First-principles data

crystal  symmetry  system  functional  result
tetragonal InLiO$_2$  -  at p = 20 GPa  rSCAN  effective mass of electrons 0.36 m_e
LiYCu4  F-43m  -  DFT-LDA  frequency of the lowest Γ-point optical mode (negative values denote imaginary frequencies) 136.2 cm⁻¹